Computed values

AgAlP2S6 [C2] by r2SCAN+rVV10 -> average Bader volume of Ag 17.9 Å³, average Bader volume of Al 5.0 Å³, average Bader volume of P 11.1 Å³, average Bader volume of S 26.3 Å³
MgCoSi [P4/nmm] by DFT-r2SCAN -> PDOS(E_F) of cobalt 3d orbitals per eV per atom of Co 0.54, PDOS(E_F) of silicon 3p orbitals per eV per atom of Si 0.35